{"formula": "Mg6Cd9Bi2Se13", "sg": "Cm", "case": "far pair", "xc": "DFT (PBEsol)", "remark": "doubtful: the reference from which the result counts may be unsound", "defect–defect interaction energy (negative if attractive) [eV]": 0.154}
{"formula": "hexagonal Mn3Ni (0001) surface", "sg": "P6_3/mmc, hexagonal", "case": "film thickness 7.8 Å", "xc": "DFT (r2SCAN)", "D(E) averaged from about 0.2 eV below to about 0.2 eV above EF [states/eV per atom]": 0.864}